Computed values

| Formula | Symmetry | Method | V/N [Å^3/atom] |
|---|---|---|---|
| Al3Cu | P4/mmm, No. 123 | r2SCAN meta-GGA | 14.6 |